Computed values

1. Mn4FePtNi4 (space group P4/m), (110) surface, 4.7 Å film: PBEsol+SOC magnetic moment per atom 2.22 μB/atom
2. NiAg11Sn4 (space group No. 25): OFR2 D(E) averaged from about 0.4 eV below to about 0.4 eV above E_F 0.339 states/eV per atom